Computed values

## orthorhombic magnesium copper tin sulfide MgCuSnS4 [Imma, no. 74], Mg-site Bi (Bi_Mg), 1 out of 4
WC results
N(E) within ~0.4 eV of E_F: 0.505 states/eV per atom

## hexagonal Mg14SiSb [P-6m2, no. 187]
DFT-PBEsol results
N(E) within ~0.4 eV of E_F: 0.370 states/eV per atom